tetragonal CsBaAs (#129) / LDA (remark: without LO-TO splitting) / highest phonon wavenumber at q = 0 (without LO–TO splitting): 136 cm^-1
tetragonal CsKLi2Se2 (#99) / PET-MAD-S 1.6 (machine-learned potential) (remark: without LO-TO splitting) / highest phonon wavenumber at q = 0 (without LO–TO splitting): 354 cm^-1
orthorhombic Cs2TiSe3 (#63), biaxially strained by +1% in the (010) plane / PET-MAD-S 1.6 (machine-learned potential) (remark: without LO-TO splitting) / highest phonon wavenumber at q = 0 (without LO–TO splitting): 350 cm^-1
trigonal Tl2Se (thallium(I) selenide) (#164), at the lattice parameters of In2Se / vdW-DF-cx (remark: without LO-TO splitting) / highest phonon wavenumber at q = 0 (without LO–TO splitting): 125 cm^-1
PbSe2 (I4/mcm) / LDA (remark: without LO-TO splitting) / highest phonon wavenumber at q = 0 (without LO–TO splitting): 251 cm^-1
Na3BiS4 (I-42m), on the lattice of Ag3BiS4 / PBEsol (remark: without LO-TO splitting) / highest phonon wavenumber at q = 0 (without LO–TO splitting): 368 cm^-1
tetragonal NiPtCu8 (#83), biaxially strained by -0.8% in the (001) plane / PBEsol (remark: without LO-TO splitting) / highest phonon wavenumber at q = 0 (without LO–TO splitting): 255 cm^-1
orthorhombic RbCa2Cl5 (#71), shear strain of +3.6% between the [010] and [100] directions / PBEsol (remark: without LO-TO splitting) / highest phonon wavenumber at q = 0 (without LO–TO splitting): 253 cm^-1
trigonal InGa3PSb3 (#156), -1% strain applied along the [0001] axis / r²SCAN (remark: without LO-TO splitting) / highest phonon wavenumber at q = 0 (without LO–TO splitting): 345 cm^-1
SrCdOTe (P63mc) / r²SCAN (remark: without LO-TO splitting) / highest phonon wavenumber at q = 0 (without LO–TO splitting): 514 cm^-1
tetragonal CaPtN (#131), biaxially strained by +1.5% in the (110) plane / PBEsol (remark: without LO-TO splitting) / highest phonon wavenumber at q = 0 (without LO–TO splitting): 895 cm^-1
triclinic PdGe2TeS4Se (#1) / r2SCAN+D3(BJ) (remark: without LO-TO splitting) / highest phonon wavenumber at q = 0 (without LO–TO splitting): 337 cm^-1
chalcopyrite NaPN2 (I-42d) / PBEsol (remark: without LO-TO splitting) / highest phonon wavenumber at q = 0 (without LO–TO splitting): 1082 cm^-1
Hf2Se3Te (Cm), at 4 GPa / rVV10 (remark: without LO-TO splitting) / highest phonon wavenumber at q = 0 (without LO–TO splitting): 211 cm^-1
tetragonal LiGaSe2 (lithium gallium selenide) (#115) / PBEsol (remark: without LO-TO splitting) / highest phonon wavenumber at q = 0 (without LO–TO splitting): 379 cm^-1
cubic Ca6SnO8 (#225) / PET-OMAD-S (machine-learned potential) (remark: without LO-TO splitting) / highest phonon wavenumber at q = 0 (without LO–TO splitting): 514 cm^-1
trigonal Mo4S3SeTe4 (#156), biaxially strained by -0.8% in the (0001) plane / rVV10 (remark: without LO-TO splitting) / highest phonon wavenumber at q = 0 (without LO–TO splitting): 409 cm^-1
orthorhombic MgZr3 (#63) / PET-MAD-S 1.6 (machine-learned potential) (remark: without LO-TO splitting) / highest phonon wavenumber at q = 0 (without LO–TO splitting): 252 cm^-1
trigonal HfSnS2Te2 (#156) / rVV10 (remark: without LO-TO splitting) / highest phonon wavenumber at q = 0 (without LO–TO splitting): 275 cm^-1
B19 VPt (Pmma) / r²SCAN (remark: without LO-TO splitting) / highest phonon wavenumber at q = 0 (without LO–TO splitting): 257 cm^-1
trigonal Ag2AuSn2 (#156), P = 3 GPa / PBEsol (remark: doubtful: the cells may differ in a second way, such as a distortion that only some of them made, so their differences needn't come from the stated change; without LO-TO splitting) / highest phonon wavenumber at q = 0 (without LO–TO splitting): 168 cm^-1
La3CuGe3 (Imm2), -1% biaxial strain in the (001) plane / MACE-MPA-0 (machine-learned potential) (remark: without LO-TO splitting) / highest phonon wavenumber at q = 0 (without LO–TO splitting): 212 cm^-1
trigonal Ru2W3CN4 (#156) / PBEsol (remark: without LO-TO splitting) / highest phonon wavenumber at q = 0 (without LO–TO splitting): 725 cm^-1
tetragonal TaMoVCrC2 (#99), -2% strain applied along the [110] axis / r²SCAN (remark: without LO-TO splitting) / highest phonon wavenumber at q = 0 (without LO–TO splitting): 692 cm^-1